Simulation summary

[vdW-DF3-opt2] WTlOI2Br2 [C2/m]: calculated band gap = 0.0 eV
[r2SCAN0] ZnCaP [C2/m, no. 12]: calculated band gap = 2.0 eV
[MGGAC] RaCd2As2 [P-3m1]: calculated band gap = 1.1 eV
[HISS] CoLaO3 [Imma, no. 74], using the LaAlO3 cell parameters (remark: doubtful): calculated band gap = 3.7 eV [measured: unstrained CoLaO3 (perovskite, R-3c): band gap = 0.8 eV (approximate value)]